| Compound | System | Theory | Remark | Core-level S 2p3/2 binding energy (from the Fermi level, calibrated to one measured line) [eV] |
|---|---|---|---|---|
| bare NiAl(110) | S atom (bonded to 2 C, and to Ni of the surface) of intact adsorbed thiophene, coverage 1.08 per nm² | RPBE ΔSCF on r2SCAN+rVV10 geometries | its lab check passed, but had no case like this | 163.19 |
| bare Mo(110) surface | S atom (bonded to 2 H, and to 2 Mo of the surface) of intact adsorbed H2S, coverage 0.89 per nm² | RPBE ΔSCF on r2SCAN+rVV10 geometries | at best metastable, as a reacted form is lower | 164.18 |